BaAl2 (#227) / DFT-PBEsol / bulk resistivity at room temperature 28.5 μΩ cm
TiHfSi2 (#26) / DFT-PBEsol / bulk resistivity at room temperature 20.9 μΩ cm
SrCdIn (#12) / DFT-PBEsol / bulk resistivity at room temperature 31.5 μΩ cm
SrAlPd2Ga (I-4m2) / DFT-PBEsol / bulk resistivity at room temperature 12.6 μΩ cm
IrCu7 (Fm-3m) / DFT-PBEsol / bulk resistivity at room temperature 7.7 μΩ cm
SrCa2Cd (#99) / DFT-PBEsol / bulk resistivity at room temperature 25.0 μΩ cm
SrAu2AgZn2 (#164) / DFT-PBEsol / bulk resistivity at room temperature 11.3 μΩ cm
Hf3IrAl3Si2 (P-62m) / DFT-PBEsol / bulk resistivity at room temperature 127.5 μΩ cm